Calculated properties

The reaction HfCl4 → HfCl3* + Cl* at a full inhibitor layer of pyridine (bound by pyridine → C5H4N* + ½ H2; 4.6 per nm²) on clean Mo(110) (1.54 nm² cell) was studied in rev-vdW-DF2//r²SCAN+rVV10 (remark: not checked against measurements), where its energy of the transition state with respect to the separated reactants equals 0.93 eV, its energy barrier with respect to the adsorbed state equals 1.23 eV and its increase in TS energy caused by the inhibitor, relative to the uninhibited surface, each at its best site equals 3.77 eV.
The reaction [C2H5S]* + HfCp(NMe2)3 → NMe2* + [C2H5S]Hf(C5H5)(NMe2)2 (HfCp(NMe2)3 = (cyclopentadienyl)tris(dimethylamido)hafnium) at a full inhibitor layer of ethanethiol (bound by EtSH + OH* → C2H5S* + H2O; 3.3 per nm²), less one molecule per cell, on amorphous HfO2 surface bearing 6.7 OH groups per nm² (1.19 nm² cell) was studied in ωB97M-V//r²SCAN+rVV10 (remark: not checked against measurements; a lower path may exist; from a constrained structure, not a true saddle; one patch of a glass that a learned potential made; the products lie above the transition state), where its energy of the transition state with respect to the separated reactants equals -0.40 eV.
The reaction Si-H + H2O → Si-OH + H2 of one molecule with one Si-H bond in hydrogenated amorphous SiC with 42 atomic percent hydrogen (simulated as Si40C44H60) (at one 1.49 Å bond picked for a low product, with the attacked Si bonded to 1 H and 3 C, and the leaving H to 1 Si) was studied in rev-vdW-DF2 on r²SCAN+rVV10 geometries (remark: barely checked against measurements; the glass is a bond-switching model; probably about 0.2 eV too low, to judge by coupled cluster on molecules), where its transition-state energy relative to the gas-phase molecule and pristine glass equals 1.52 eV and its activation energy relative to the molecule's lowest-energy state next to the bond equals 1.87 eV.
The reaction [C2H6N]* + AlMe3 → Me* + [C2H6N]AlMe2 (AlMe3 = trimethylaluminium) at a full inhibitor layer of bis(dimethylamino)dimethylsilane (bound by SiMe2(NMe2)2 → SiC4H12N* + C2H6N*; 1.3 per nm²) on bare W(110) (1.48 nm² cell) was studied in r²SCAN+rVV10 (remark: not checked against measurements; from a constrained structure, not a true saddle), where its energy of the transition state with respect to the separated reactants equals -1.02 eV.